First-principles data

## MoAlO2 [R-3m]
r2SCAN results
density of electronic states g(E) within roughly 0.2 eV on either side of the Fermi level: 0.259 states/eV per atom
Fermi velocity averaged over the Fermi surface: 6.670 10⁵ m/s